Calculations on a neutral vacant phosphorus site (Va<sub>P</sub>) (site 2 of 2) in ordered TaAs<sub>0.4</sub>P<sub>0.6</sub> [P-6m2, No. 187] (30-atom cell) with rev-vdW-DF2 yield a density of states within about 0.4 eV of the Fermi level of 0.312 states/eV per atom.
With OFR2, we obtain for substitutional carbon on the oxygen site (C<sub>O</sub>) (next to 2 Cu and 1 Mo) in copper molybdate-III [P-1, No. 2] (1 in 16) (remark: not the ground state) a density of states within about 0.4 eV of the Fermi level of 0.281 states/eV per atom, a spin polarisation near the Fermi level of -29.16 %, a net spin moment of the cell of 1.306 μB and a largest spin moment on one atom of 0.516 μB.
Calculations on substitutional titanium on the niobium site (Ti<sub>Nb</sub>) (next to 4 Ge, 4 Nb, 4 Ni and 1 Si) in Nb<sub>2</sub>Ni<sub>2</sub>GeSi [P4mm, No. 99] (1 in 8) with r2SCAN yield a density of states within about 0.4 eV of the Fermi level of 0.695 states/eV per atom.
With TM, we obtain for Pd3AuTe8 [C2/m] a density of states within about 0.4 eV of the Fermi level of 0.511 states/eV per atom.
Calculations on a neutral Ge vacancy in Co2GaGe [Fm-3m] (32-atom cell) with LDA yield a density of states within about 0.4 eV of the Fermi level of 0.659 states/eV per atom, a spin polarisation near the Fermi level of 11.96 % and a largest spin moment on one atom of 0.385 μB.
Calculations on Pb substituting for Pd in MoSi2-type Ti2Pd [I4/mmm] (1 in 9) with PBEsol yield a density of states within about 0.4 eV of the Fermi level of 0.862 states/eV per atom.
Calculations on a neutral Mn vacancy in YMnGe [Pnma] (24-atom cell) with HSE06 yield a density of states within about 0.4 eV of the Fermi level of 0.431 states/eV per atom, a spin polarisation near the Fermi level of -12.47 %, a net spin moment of the cell of 3.726 μB and a largest spin moment on one atom of 4.249 μB.
Calculations on substitutional tantalum on the niobium site (Ta<sub>Nb</sub>) in barium iron niobate [P4/mmm, No. 123] (1 in 4) with PBEsol (remark: not the ground state) yield a density of states within about 0.4 eV of the Fermi level of 0.216 states/eV per atom, a spin polarisation near the Fermi level of -44.72 %, a net spin moment of the cell of 15.68 μB and a largest spin moment on one atom of 3.421 μB.
With r2SCAN, we obtain for In<sub>4</sub>N<sub>3</sub>P [P3m1, No. 156] a density of states within about 0.4 eV of the Fermi level of 0.073 states/eV per atom.
Calculations on NbIr<sub>8</sub> [I4/mmm, No. 139] with rVV10 yield a density of states within about 0.4 eV of the Fermi level of 0.917 states/eV per atom.
With r2SCAN+D3(BJ)-ATM, we obtain for a neutral Ga-on-Al antisite (8-fold site) in Au3GaAl2 [P21/m] (24-atom cell) a density of states within about 0.4 eV of the Fermi level of 0.252 states/eV per atom.
With SG4, we obtain for substitutional gallium on the zinc site (Ga<sub>Zn</sub>) in ordered Mg<sub>0.5</sub>Zn<sub>0.5</sub>Ni<sub>2</sub> [F-43m, No. 216] (1 in 4) a density of states within about 0.4 eV of the Fermi level of 0.962 states/eV per atom.